Task: estimate the r2SCAN result for Zr2GaSb3 [P-4m2].
Answer: phonon-limited resistivity at 300 K 31 μΩ cm

Q: What does PBEsol give for ScPtNiCu [Pmmm]?
A: The phonon-limited resistivity at 300 K is 15 μΩ cm.